Computed values

crystal	case	theory	remark	quadrupolar coupling C_Q(²H) [MHz]	EFG asymmetry parameter η
amorphous InGaZnO4 of low density (5.24 g/cm³)	H atom (of a hydroxyl; nearest O at 0.982 and 1.77 Å; its O has In at 2.20 Å (which has 6 O), In at 2.22 Å (6 O), In at 2.22 Å (6 O)) at interstitial H (charge +1; as a hydroxyl; nearest metals Zn at 2.4 Å, Zn at 2.4 Å, In at 2.7 Å, In at 2.7 Å and In at 2.7 Å)	r2SCAN	such values missed their lab check, which had only other elements; a learned potential made the glass	0.233	0.05